CsRbAu2Te2 (space group P2/m), superlattice with a 2 + 2 repeat by GGA-PBEsol -> cell volume per atom 37 Å³ per atom
WO2, two-dimensional crystal, bilayer, one layer rotated by 180°, O directly above W by GGA-PBE -> EA 5.1 eV
WMoSe4 (space group P-6m2) by rVV10 -> VRH shear modulus G 32.31 GPa, VRH-averaged elastic modulus E 79.90 GPa, C11 168.5 GPa, C12 39.65 GPa, C13 14.08 GPa, C33 55.44 GPa
Mg3Zn3S2Se4 (space group Pmn21), superlattice with a 2 + 2 repeat by HSE06@PBE -> calculated bandgap energy 3.1 eV
BiSbTe3, sheet, two layers, turned 180°, Te over Te by PBE+D3 (remark: doubtful) -> EA 4.3 eV
InGaSb2 (space group P3m1), 1 + 1 superlattice by r2SCANh -> calculated bandgap energy 0.2 eV; vs observed: Ga0.5In0.5Sb (alloy, F-43m): band gap 0.34 eV
MgCdZn2Te4 (space group P3m1), superlattice with a 1 + 1 repeat by PBE+D3(BJ) -> calculated bandgap energy 1.0 eV
LiSbS2 (space group P4/mmm) by r²SCAN -> calculated density 4.040 g/cm³, avg. NN distance rNN 2.628 Å, a 3.883 Å, lattice parameter c 5.256 Å, mean bond length at the Sb site for 6-fold coordination 2.706 Å
SrZnF4 (space group P4/mmm) by SevenNet-l3i5 (machine-learned potential) -> frequency of the highest optical mode at Γ in the computed cell 411.4 cm-1
NbWS3Te (space group P3m1), superlattice with a 1 + 1 repeat by r²SCAN (remark: doubtful: it includes the strain energy of another functional's geometry) -> formation energy -0.8 eV/atom
Al2B2N2AsP (space group P3m1), superlattice with a 2 + 2 repeat by GGA-PBE -> formation energy -0.6 eV/atom
In2S3, two-dimensional crystal by PBE+D3 -> EA 5.8 eV
PbGeC2 (space group P63mc) by r²SCAN -> calculated bandgap energy 0.2 eV
AuCu2 (space group P-3m1) by r²SCAN -> density of states within about 0.4 eV of the Fermi energy 0.282 states/eV per atom
InSe, two-dimensional crystal, 180°-twisted bilayer, Se-on-Se stacking by PBE+D3(BJ) -> interlayer binding energy of the bilayer 0.185 J m-2
TiGeSi (space group F222) by r²SCAN -> density of states within about 0.4 eV of the Fermi energy 0.333 states/eV per atom
In6AsPSb4 (space group P3m1), 1 + 1 superlattice by WC -> formation energy -0.1 eV/atom
TiZrSi (space group Cmcm) by r²SCAN -> cell volume per atom 18 Å³ per atom
NbWMo2C2Si2 (space group P3m1), superlattice with a 2 + 2 repeat by r²SCAN -> density of states within about 0.4 eV of the Fermi energy 0.491 states/eV per atom
ZrGeSi (space group Fdd2) by RPBE (remark: doubtful: it includes the strain energy of another functional's geometry) -> formation energy -0.5 eV/atom
SnGeS3Se (space group P3m1), superlattice with a 2 + 2 repeat by optB88-vdW -> calculated bandgap energy 0.0 eV
W2ReMoSe8 (space group P-6m2), superlattice with a 2 + 2 repeat by PBE+D3(BJ) -> magnetic moment per atom 0.0 μB per atom
CsKNa2Au4 (space group Pmmm), superlattice with a 2 + 2 repeat by MACE-MPA-0 (machine-learned potential) -> cell volume per atom 29 Å³ per atom
InGaSe2, two-dimensional crystal by PBE0@PBE -> calculated min. direct gap 3.129 eV